With rev-vdW-DF2, we obtain for ZrTa2Ru in P4mm a density of states within about 0.2 eV of the Fermi level of 0.723 states/eV per atom and a mean Fermi velocity of 5.047 10⁵ m/s.
With DFT-r2SCAN, we obtain for TaCo2As2 (tantalum cobalt arsenide) in P-3m1, No. 164 (lattice fixed to that of TaCo2P2) a lowest optical phonon at the zone centre (negative if imaginary) of 165.7 cm⁻¹.